Calculated properties

Crystal; Theory; Electronic permittivity
columbite cobalt(II) niobate; revPBE; 7.03